Compound & Symmetry & System & Theory & ρ(300 K) for 8 nm × 8 nm wire (r2SCAN, SOC-corrected where applicable) [uOhm cm] \\
\hline
BeSc2B3 & P6/mmm, no. 191 & spin-orbit: if heavy & r2SCAN & 35.2 \\
Co5Si9P & I-4 & spin-orbit: if heavy & r2SCAN & 23.3 \\
Al6RhCo & P31m, no. 157 & spin-orbit: if heavy & r2SCAN & 52.1 \\
Ga2NiLi & Fm-3m, no. 225 & spin-orbit: if heavy & r2SCAN & 17.1 \\
Be13Pd2Li3 & P-6m2, no. 187 & spin-orbit: if heavy & r2SCAN & 41.5 \\
GaInTi4ZrC3 & R3m, no. 160 & spin-orbit: if heavy & r2SCAN & 20.3 \\
TiMgSc2B4N2 & R3m, no. 160 & spin-orbit: if heavy & r2SCAN & 39.5 \\
RuSi2 & P4/mmm, no. 123 & spin-orbit: if heavy & r2SCAN & 53.4 \\